Simulation summary

Compound  Space group  Theory  Mass density [g/cc]  Mean nearest-neighbour distance [angstrom]  a-axis lattice constant [angstrom]  c [angstrom]  Mean distance between the sulfur site and the 10 closest atoms [angstrom]  experimental value
hexagonal YSF  P6$_3$mc, No. 186  DFT-r2SCAN  4.020  2.475  3.958  8.522  2.972  YSF (hexagonal β, P63/mmc): density = 3.97 g/cm³ (X-ray density)